Compound, Space group, Functional, Cell volume per atom [Å³ per atom]
CuAu-ordered Ga2SbAs, P-4m2, LDA, 25